First-principles data

Calculations on Sn2CoSc2 [I41/amd] with DFT-r2SCAN yield a calculated band gap with spin-orbit coupling of 0.00 eV.
With DFT-HSE06, we obtain for Pd2LaSb [R-3m] a calculated band gap with spin-orbit coupling of 0.00 eV.
With r2SCAN+rVV10, we obtain for Ba2IrSnN [P4/mmm] a calculated band gap with spin-orbit coupling of 0.00 eV.
With DFT-r2SCAN, we obtain for Ta3Ca2Li2O10 [I4/mmm] a calculated band gap with spin-orbit coupling of 0.00 eV.
With DFT-r2SCAN, we obtain for Zn4AuBa2Ge3 [P-4m2] a calculated band gap with spin-orbit coupling of 0.00 eV.
With DFT-r2SCAN, we obtain for In2ZrSb [P4mm] a calculated band gap with spin-orbit coupling of 0.00 eV.
Calculations on ScCu2Au8 [C2/m] with DFT-r2SCAN yield a calculated band gap with spin-orbit coupling of 0.00 eV.
With DFT-HSE06, we obtain for AuRhSe4 [C2/m] a calculated band gap with spin-orbit coupling of 0.00 eV.
Calculations on BiAlSr [Pnma] with DFT-HSE06 yield a calculated band gap with spin-orbit coupling of 0.00 eV.
Calculations on PdBiYSe3 [Cmcm] with r2SCAN+rVV10 yield a calculated band gap with spin-orbit coupling of 0.00 eV.
With DFT-HSE06, we obtain for Bi2Te [I41/amd] a calculated band gap with spin-orbit coupling of 0.00 eV.
With DFT-r2SCAN, we obtain for SnGaRhRu [F-43m] a calculated band gap with spin-orbit coupling of 0.00 eV.
With DFT-r2SCAN, we obtain for HfInS2 [R3m] a calculated band gap with spin-orbit coupling of 0.00 eV.
Calculations on Al12WMg16 [R3m] with DFT-r2SCAN yield a calculated band gap with spin-orbit coupling of 0.00 eV.
With r2SCAN+rVV10, we obtain for Ba6SbS4 [Cmcm] a calculated band gap with spin-orbit coupling of 0.00 eV.
With DFT-r2SCAN, we obtain for GaPd12Hf3 [P4/mmm] a calculated band gap with spin-orbit coupling of 0.00 eV.
Calculations on Cu6Mg2Sb5 [I4/mmm] with DFT-r2SCAN yield a calculated band gap with spin-orbit coupling of 0.00 eV.
Calculations on Au4TiZr [P4/mmm] with DFT-r2SCAN yield a calculated band gap with spin-orbit coupling of 0.00 eV.
With r2SCAN+rVV10, we obtain for TbTe3 [Cmcm] (remark: 4f levels left out) a calculated band gap with spin-orbit coupling of 0.00 eV.
Calculations on Hf4CTe5 [C2/m] with DFT-HSE06 yield a calculated band gap with spin-orbit coupling of 0.00 eV.
Calculations on Rh4Sb3As [Pm] with DFT-HSE06 yield a calculated band gap with spin-orbit coupling of 0.00 eV.
Calculations on PdSrSbO6 [P312] with DFT-r2SCAN yield a calculated band gap with spin-orbit coupling of 0.00 eV.
With DFT-HSE06, we obtain for Sn2Sc2Sr2O [I4/mmm] a calculated band gap with spin-orbit coupling of 0.00 eV.
With DFT-HSE06, we obtain for GeSiTe3 [P-31m] a calculated band gap with spin-orbit coupling of 0.00 eV.